Computed values

Q: What does HSE06 hybrid DFT give for Na4CuAgCl6 (space group Cmmm) (remark: doubtful: it includes the strain energy of another functional's geometry)?
A: The energy of mixing from Na2AgCl3 and Na2CuCl3 in the I4/mmm structure is 0.360 meV/atom.